With r2SCAN on HSE06 geometries, we obtain for interstitial F next to interstitial H in wurtzite GaN [P63mc] (charge +1, spin 1/2, about C1 symmetry, nucleus: Ga with 4 N at 1.89 to 1.94 Å, 1.89 Å from the atom with the most spin) (remark: a lower, rearranged state exists) a nuclear quadrupole coupling constant (NQCC) of gallium-69 of 27.5 MHz and a net spin within the atom's Voronoi cell of -0.008 electrons. With PBEsol on HSE06 geometries, we obtain for Hf on In's site next to interstitial O in InGaZnO4 [P2/m] (Ga and Zn ordered in rows, charge 0, spin 1/2, on the In site with 6 O at a mean 2.19 Å, about Cs symmetry, nucleus: Ga with 5 O at 1.87 to 2.16 Å, 4.45 Å from the atom with the most spin, mean of 2 alike) (remark: this charge is never the stable one) a nuclear quadrupole coupling constant (NQCC) of gallium-69 of 9.24 MHz and a net spin within the atom's Voronoi cell of 0.000 electrons. Calculations on an O-site vacancy in beta-Ga₂O₃ [C2/m] (charge +1, spin 1/2, on the O site with 3 Ga at a mean 1.91 Å, about Cs symmetry, nucleus: Ga with 5 O at 1.90 to 2.03 Å, 3.49 Å from the atom with the most spin, mean of 2 alike) with HSE06 (remark: this charge is never the stable one) yield a nuclear quadrupole coupling constant (NQCC) of gallium-69 of 28.6 MHz, an EFG asymmetry parameter η of 0.37, a net spin within the atom's Voronoi cell of 0.070 electrons, a s-orbital spin population in the atom's PAW sphere of 0.005 electrons, a spin-up minus spin-down p occupation in the atom's PAW sphere of 0.007 electrons and a d-orbital spin population in the atom's PAW sphere of 0.005 electrons.